At the r²SCAN+rVV10 level, a ferroelectric o-phase (Pca21) Hf0.5Zr0.5O2 (001) layer between two grounded O-terminated RuO2 (100) contacts (8 cation planes thick, ordered alloy, rutile RuO2 strained to fit the film, abrupt single-domain model, polarization counted from cubic fluorite, polarized from bottom to top, with one O vacancy in the outermost layer at the top interface, one per 79 Å², neutral cell) (remark: not checked against measurements; the film became distorted at an interface) shows an excess Bader electron count due to the defect, summed over the bottom electrode's own atoms of 0.13 and a net electrons gained by the top electrode's host atoms from the defect (QTAIM) of 0.65.
According to r²SCAN+rVV10, a shorted metal-ferroelectric-metal structure of Pca2_1 Hf0.5Zr0.5O2(001) with Pt(110) as top and bottom electrodes (8 cation planes thick, ordered alloy, fcc Pt strained to fit the film, abrupt single-domain model, polarization counted from cubic fluorite, polarized from bottom to top, with one O vacancy in the outermost layer at the top interface, one per 79 Å², neutral cell) (remark: not checked against measurements; the electrode is strained by up to 5.7%; an electrode reconstructed) has an excess Bader electron count due to the defect, summed over the bottom electrode's own atoms of 0.01 and a net electrons gained by the top electrode's host atoms from the defect (QTAIM) of 0.88.